crystal	space group	system	method	remark	result
bare C54-TiSi2(001)	-	Zr atom (bonded to 3 N and 5 C, and to Si of the surface) of intact adsorbed ZrCp(NMe2)3, coverage 0.64 per nm²	r2SCAN on r2SCAN+rVV10 geometries	the thin slab distorts; the surface is metastable, as it has a lower form; at best metastable, as a reacted form is lower	initial-state Bader charge of Zr (no core hole) 2.12 e; Bader charge on core-ionised Zr, counting the hole's positive charge 1.72 e; number of electrons gained by the adsorbate on core-hole formation from Bader analysis, which overestimates the charge transfer 1.15
monoclinic ZrO2	P2_1/c	lanthanum incorporated on the zirconium sublattice complexed with fluorine incorporated on the oxygen sublattice, charge +1, spin 1/2, on the O site with 3 Zr at a mean 2.09 Å, about C1 symmetry, nucleus: O with 1 O at 2.10 Å and 4 Zr at 2.22 to 2.47 Å, 2.1 Å from the atom with the most spin	HSE06	a lower, rearranged state exists	Fermi contact hyperfine coupling a_iso of ¹⁷O -72.1 MHz; ¹⁷O anisotropic hfi parameter (A∥ − a)/2 -74.3 MHz; ¹⁷O quadrupole coupling constant -7.29 MHz; quadrupole asymmetry parameter 0.03; spin density integrated over the atom's Voronoi cell 0.460 electrons; spin-up minus spin-down s occupation in the atom's PAW sphere 0.012 electrons
gaseous GeCl3(OAc)	-	name: (acetato)trichlorogermane	binary-encounter-Bethe (BEB) theory on Hartree-Fock orbitals with an ωB97M-V threshold	this method missed its lab check	σ_max (total electron-impact ionization) 17.6 Å²
alpha-quartz SiO2	P3_221	gallium incorporated on the silicon sublattice complexed with arsenic incorporated on the silicon sublattice, charge -1, spin 1/2, about C1 symmetry, nucleus: O with 1 Si at 1.62 Å and 1 As at 1.84 Å, 1.84 Å from the atom with the most spin	HSE06	this charge is never the stable one	Fermi contact hyperfine coupling a_iso of ¹⁷O -119 MHz; ¹⁷O anisotropic hfi parameter (A∥ − a)/2 -40.3 MHz; ¹⁷O quadrupole coupling constant -5.72 MHz; quadrupole asymmetry parameter 0.81; spin density integrated over the atom's Voronoi cell 0.233 electrons; spin-up minus spin-down s occupation in the atom's PAW sphere 0.015 electrons
alpha-AlF3(11-20)	-	reaction Al(HCOO)* + 2 F* → Al vacancy + AlF2(HCOO)(g) at a top Al atom (originally bonded to 5 F), 1.39 nm² surface cell	r2SCAN+rVV10	not checked against measurements	desorption energy (E_des) of the etch product 4.83 eV
(20-25)[1-210] symmetric tilt grain boundary of hcp Ti	-	-	LAK + Landauer transport	the same calculation in r2SCAN missed its lab check	specific resistance 1.51 fΩ m²; electron reflection coefficient R (mean) 49.0 %; ballistic Landauer conductance per unit area 0.3252 ×10¹⁵ S/m²
adsorbate-free β-Ga2O3(010)	-	surface O atom (bonded to 2 Ga, and to Ge of the adsorbate; level with the adsorbate-free surface's top heavy atom) beside reacted GeH4 (split into GeH3 (on O) and H (on Ga)), areal coverage of 0.73 per square nanometer	r2SCAN+rVV10	the surface is metastable, as it has a lower form; other products may be lower	shortest O-Ga bond distance 1.93 Å; largest bonded O–Ga distance 1.96 Å; surface–adsorbate O–Ge bond length 1.82 Å
a-InGaO (In:Ga = 1:5)	-	Ga atom (bonded to 4 O; 3.81 Å from the defect) at an O vacancy holding two H (charge 0; as two H on metals; the missing O was bonded to 3 Ga; nearest metals Ga at 1.9 Å, Ga at 2.0 Å, Ga at 2.1 Å, Ga at 3.7 Å and Ga at 3.9 Å)	LAK on r2SCAN geometries	such values missed their lab check; a learned potential made the glass	⁷¹Ga quadrupole coupling constant (C_Q) -14.5 MHz
SiO2 film on Si3N4	-	interstitial O (charge -2; 2.6 Å into the amorphous Si3N4 from the interface; nearest its centre are O at 0.0 Å, Si at 1.6 Å and Si at 1.8 Å) in a stack	PBEsol on HSE06 geometries	atoms' shifts narrowly missed their lab check; one small model of the interface	initial-state contribution to the defect-induced Si 2p binding-energy shift of an atom 1.6 Å from the defect's center -1.64 eV; initial-state contribution to the defect-induced Si 2p binding-energy shift of an atom 1.8 Å from the defect's center -0.84 eV; initial-state N 1s BE shift due to the defect for the atom with the lower of 2 distinct values 2.5 Å from its center -2.21 eV; defect-induced N 1s XPS binding energy shift in the initial-state approximation for the one atom of the higher-valued of 2 types located 2.5 Å from the center of the defect -1.27 eV; initial-state contribution to the defect-induced N 1s binding-energy shift of an atom 2.6 Å from the defect's center -1.26 eV; initial-state N 1s BE shift due to the defect for the atom with the lower of 2 distinct values 2.8 Å from its center -1.05 eV
amorphous In-Ga oxide (In:Ga = 3:1)	-	O atom (bonded to 2 In and 2 Ga at 1.89 to 2.32 Å), defect-free, quenched sample 6	HSE06 on r2SCAN geometries	such values missed their lab check; a learned potential made the glass; the sign means little, as η is near 1	¹⁷O quadrupole coupling C_Q (eQV_zz/h) -2.31 MHz
amorphous In-Zn oxide (In:Zn = 5:1)	-	O atom (of a hydroxyl; neighbours In at 2.10 Å (which has 5 O), In at 2.23 Å (5 O), In at 2.36 Å (6 O); H at 1.018 Å; 1.02 Å from the defect) at an O vacancy holding two H (charge +2; as one H on metal and a hydroxyl; the missing O was bonded to 2 In and 1 Zn; nearest metals Zn at 1.9 Å, In at 2.3 Å, In at 2.5 Å, Zn at 2.7 Å and In at 3.4 Å)	r2SCAN ΔSCF	a learned potential made the glass; without the cell's charged background, about 0.2 eV higher per unit of positive charge	ΔE_B(O 1s) with respect to the pristine-film O average 1.24 eV
HfO2	Pca21	F on O's site next to Si on Hf's site, charge 0, spin 1/2, on the O site with 3 Hf at a mean 2.10 Å, about C1 symmetry, nucleus: Si with 3 O at 1.69 to 1.72 Å, part of the defect and with the most spin	HSE06	this charge is never the stable one; the electron may be partly the host's own; the isotropic part lacks core polarization	smallest-magnitude principal value of the ²⁹Si hyperfine tensor -1643 MHz; intermediate-magnitude principal value of the ²⁹Si hyperfine tensor -1646 MHz; largest-magnitude principal value of the ²⁹Si hyperfine tensor -1818 MHz
hydroxylated wurtzite ZnO(0001) with a bridging OH density of 5.6 × 10¹⁴ cm⁻²	-	surface Zn atom (bonded to 4 O; 1.3 Å below the adsorbate-free surface's top heavy atom; one of 3 alike) beside reacted AlEt3 (split into C4H10Al (on O) and C2H5 (on Zn)), areal coverage of 0.92 per square nanometer	r2SCAN ΔSCF on r2SCAN+rVV10 geometries	its lab check passed, but had no case like this; the slab has an unscreened polarization field; the slab's own field lowers the top's lines by roughly 0.2 eV against the substrate's; its calibration, in a metal, may not carry over; other products may be lower	E_B(Zn 2p3/2) (adsorbate-free surface E_vac = 0, calibrated to one experimental line) 1024.45 eV
gaseous tBuCHO	-	name: 2,2-dimethylpropanal	binary-encounter-Bethe (BEB) theory on G0W0 levels//ωB97X-D3(BJ)	not checked against measurements	total EI cross section (70 eV) 14.9 Å²; total EI cross section (100 eV) 14.6 Å²; total EI cross section (200 eV) 11.8 Å²; total EI cross section (500 eV) 6.99 Å²; total EI cross section (1000 eV) 4.25 Å²
Mo atom inserted into amorphous Hf2Si2O5N2	-	Fermi energy at midgap	r²SCAN	not checked against measurements; a learned potential made the glass	most stable charge state 2 e
ZrB2	P6/mmm	In on B's site, rich limits set by the pure elements or spontaneous vacancies, ignoring other compounds	r²SCAN	not checked against measurements; may not be converged with the cell's size	defect formation energy of dissolved In, Zr-rich chemical potentials, bulk In reference 5.02 eV; defect formation energy of dissolved In, B-rich chemical potentials, bulk In reference 6.62 eV
adsorbed iron cluster of 5 atoms on clean GaAs(110)	-	most stable isomer lying flat on the surface	r2SCAN+rVV10	its magnetic state differs between methods; the flat form isn't level	shortest Fe-Fe internuclear distance in the cluster 2.26 Å; shortest interatomic distance to Ga in the surface 2.46 Å; cluster charge by Bader (QTAIM) partitioning 1.75 e; Σm_Hirshfeld over the cluster atoms (spin only) 15.1 μB; energy to detach the cluster from the support with its shape held frozen (positive if bound) 9.14 eV
bare bixbyite Y2O3(111)	-	F atom (in F5Mo; bonded to Mo; F-Mo 1.86 Å) of reacted MoF6 (split into F5Mo (on O and Y) and F (on Y)), coverage 0.52 per nm²	r2SCAN on r2SCAN+rVV10 geometries	other products may be lower; less sure, as electrons probably drifted into a level that the hole pulls down	Bader charge on core-ionised F, counting the hole's positive charge 0.05 e; number of electrons gained by the adsorbate on core-hole formation from Bader analysis, which overestimates the charge transfer 0.54
Y dissolved interstitially in a-SiCN:H with 21% H	-	q = 0, ensemble mean over amorphous models, lowest-energy site in each	r2SCAN+rVV10 on r2SCAN geometries	not checked against measurements; the glass is a bond-switching model; the guest binds to a flaw of the glass in some cells; the glass settled further in some cells	dissolution energy relative to bulk Y -1.91 eV; solution energy referenced to the isolated Y atom -6.25 eV
Σ = 3 (112)/[1-10] symmetric tilt boundary in CsCl-structured IrAl	-	cutoff 450 eV, 40-site bicrystal, shortest transverse dimension 4.2 Å, GBs spaced 12 Å, strained in tension along the normal at 0 K with transverse lattice vectors frozen	PBEsol	not checked against measurements; usually a few % past an instability	ideal tensile strength σ_max (peak normal stress) 29.9 GPa
five-coordinate site of CrF3(01-12)	-	reaction CrCl2* + F* + SiCl4(g) → CrCl3* + SiFCl3(g) at a top Cr atom (originally bonded to 5 F), 1.27 nm² surface cell	HSE06-D3(BJ)//r2SCAN+rVV10	not checked against measurements; a state may be metastable	reaction energy of the ligand uptake step 0.82 eV
the reaction AlH2(iPr-amd)* → AlH2* + iPr-amd* on Al-terminated NiAl(100)	-	iPr-amd: N,N'-diisopropylacetamidinate	optB88-vdW//rev-vdW-DF2	this method puts whole depositions too far uphill	reaction energy for separately adsorbed reactants and products -0.18 eV
rhombohedral InGaZnO4 (R3m) with Te substituting for 11.1% of the In (1.4×10²¹ dopants per cm³)	-	crystalline, separate Ga and Zn layers, periodic dopants (q = 0, site sym. m), undoped r2SCAN cell, w/o SOC	TASK on r2SCAN geometries	not checked against measurements; another form is close in energy, and other methods may prefer it	electron–dopant coupling strength (RMS matrix element × cell volume, Δk = 0.73 Å⁻¹, 1.51 eV from the CB edge) 100 eV Å³
Mo(NH)F_ads + H_ads → Mo(NH)_ads + HF_ads on Mo2N(001) (β phase, Mo/N-terminated)	-	-	rev-vdW-DF2	-	stretched Mo-F bond length in the TS geometry (bond breaking) 3.16 Å; abs(ν_imag) at the TS, rigid slab 93 cm^-1; Q_ads^TS (Bader, net) -0.46 e; ZPE difference between transition state and initial state 0.07 eV